[PBEsol] cubic CaCoO₃, at 12 GPa: density of states within about 0.2 eV of the Fermi level = 0.643 states/eV per atom, spin polarisation near the Fermi level = -77.08 %, largest spin moment on one atom = 1.717 μB
[PBEsol] FeCo4 in I4/mmm, -1% uniaxial strain along [100]: density of states within about 0.2 eV of the Fermi level = 0.962 states/eV per atom, spin polarisation near the Fermi level = -58.17 %, largest spin moment on one atom = 2.416 μB, energy relative to the unstrained cell = 1.087 meV/atom, uniaxial stress, positive in tension = -3.321 GPa
[r2SCAN] Ni2 O1 Te1 in P4/mmm (remark: not the ground state): density of states within about 0.2 eV of the Fermi level = 0.550 states/eV per atom, mean Fermi velocity = 5.538 10⁵ m/s, spin polarisation near the Fermi level = -0.14 %, largest spin moment on one atom = 1.329 μB
[r2SCAN] Mn3 Se2 in P4mm, shear strain of +6.75% between the [100] and [001] directions: density of states within about 0.2 eV of the Fermi level = 0.419 states/eV per atom, spin polarisation near the Fermi level = -93.93 %, largest spin moment on one atom = 4.217 μB
[PBE] Co2 Fe1 Ni1 in P4/mmm, uniaxial strain ∥ [100]: -2%: density of states within about 0.2 eV of the Fermi level = 0.907 states/eV per atom, spin polarisation near the Fermi level = -47.35 %, largest spin moment on one atom = 2.519 μB
[PW91] B11 ZrAg in P4/nmm: density of states within about 0.2 eV of the Fermi level = 0.564 states/eV per atom, mean Fermi velocity = 4.772 10⁵ m/s
[PBEsol] AgPrH2 in P-3m1, at 1.5 GPa: density of states within about 0.2 eV of the Fermi level = 2.130 states/eV per atom, spin polarisation near the Fermi level = 94.50 %, largest spin moment on one atom = 1.790 μB
[PBE] P2 Ti1 V1 in Imm2, (010) biaxial strain, ε = +1.6%: density of states within about 0.2 eV of the Fermi level = 0.878 states/eV per atom, mean Fermi velocity = 1.839 10⁵ m/s, spin polarisation near the Fermi level = -21.46 %, largest spin moment on one atom = 0.213 μB, energy relative to the unstrained cell = 4.264 meV/atom, mean in-plane stress, positive in tension = 3.367 GPa
[PBE] Al1 Mn2 Nb1 S6 in R3: density of states within about 0.2 eV of the Fermi level = 0.327 states/eV per atom, spin polarisation near the Fermi level = -84.78 %, largest spin moment on one atom = 3.855 μB
[LAK] As2 Sn2 Sr1 in R3̄m, in the NaSn₂As₂ lattice (remark: doubtful): density of states within about 0.2 eV of the Fermi level = 0.054 states/eV per atom
[PBE] Bi1 Ti3 in P6₃/mmc, +2% (0001) biaxial strain, out-of-plane dimension fixed: density of states within about 0.2 eV of the Fermi level = 1.668 states/eV per atom, energy relative to the unstrained cell = 10.40 meV/atom, mean in-plane stress, positive in tension = 4.119 GPa
[PBE] Hf2 N1 in P4₂/mnm: density of states within about 0.2 eV of the Fermi level = 0.428 states/eV per atom
[PW91] F2 K1 Pb2 Sb1 in P6̄m2, at 2 GPa: density of states within about 0.2 eV of the Fermi level = 0.129 states/eV per atom
[r2SCAN] Al3 Mo1 Ti4 in Cm, -3% (100) biaxial strain, out-of-plane dimension fixed: density of states within about 0.2 eV of the Fermi level = 0.699 states/eV per atom, energy relative to the unstrained cell = 31.98 meV/atom, mean in-plane stress, positive in tension = -10.66 GPa
[PBEsol] KAg2BN2 in I4/mmm (remark: doubtful): density of states within about 0.2 eV of the Fermi level = 0.074 states/eV per atom
[PBEsol] Al1 C1 Mn3 in Pm3̄m, uniaxial strain ∥ [110]: -1.6%: density of states within about 0.2 eV of the Fermi level = 0.769 states/eV per atom, spin polarisation near the Fermi level = -40.91 %, largest spin moment on one atom = 1.328 μB; vs measured: unstrained Al1 C1 Mn3 (perovskite type, Pm-3m): ordered moment = 1.25 μB (for Mn)
[PBEsol] Hf4 Sn1 Zn1 in C2/m, (001) biaxial strain, ε = -3%: density of states within about 0.2 eV of the Fermi level = 0.530 states/eV per atom, energy relative to the unstrained cell = 15.92 meV/atom, mean in-plane stress, positive in tension = -3.899 GPa
[LAK] C1 Ge1 Pb2 in P6₃mc: density of states within about 0.2 eV of the Fermi level = 0.336 states/eV per atom
[revTPSS] Si-II: density of states within about 0.2 eV of the Fermi level = 0.348 states/eV per atom, mean Fermi velocity = 12.91 10⁵ m/s
[PW91] W9 Zr1 in P6̄m2: density of states within about 0.2 eV of the Fermi level = 1.019 states/eV per atom
[r²SCAN+rVV10] Nb1 Te2, sheet: density of states within about 0.2 eV of the Fermi level = 0.981 states/eV per atom
[PBE] Cd2SeTe in R-3m, on the lattice of Sn2SeTe: density of states within about 0.2 eV of the Fermi level = 0.376 states/eV per atom, mean Fermi velocity = 3.678 10⁵ m/s
[PBEsol] Co3Zn3As2 in Pmm2, on the lattice of Pt3Zn3As2: density of states within about 0.2 eV of the Fermi level = 0.911 states/eV per atom, spin polarisation near the Fermi level = -45.88 %, largest spin moment on one atom = 1.119 μB
[r2SCAN] Ba1 Ge1 Ni2 Si1 in I4mm: density of states within about 0.2 eV of the Fermi level = 0.531 states/eV per atom